Calculated properties

We ran PBEsol (partly with r²SCAN force constants) + T-matrix and Boltzmann transport on a vacancy on P's site in zinc-blende GaP (defects of charge +1, ignoring scattering from mobile carriers) (remark: the same calculation in r2SCAN missed its lab check on dopants that give free carriers; the defect's scattering is probably a little low; a lower structure may have been missed; this charge state may not be the stable one; rough, as an atom is too loosely held to be harmonic) and found that its lattice thermal conductivity at 300 K (1e17 defects/cm³) is 95.4 W/(m K), its lattice thermal conductivity at 300 K (1e18 defects/cm³) is 85.6 W/(m K), its lattice thermal conductivity at 300 K (1e19 defects/cm³) is 54.3 W/(m K) and its lattice thermal conductivity at 300 K (1e20 defects/cm³) is 19.9 W/(m K).
We ran r²SCAN + T-matrix and Boltzmann transport on selenium incorporated on the oxygen sublattice in wurtzite ZnO (charge state 0, 1×10²⁰ defects per cm³) (remark: this method missed its lab check) and found that its lattice thermal conductivity at 300 K (perpendicular to c) is 30.1 W/(m K) and its lattice thermal conductivity at 300 K (along c) is 34.3 W/(m K).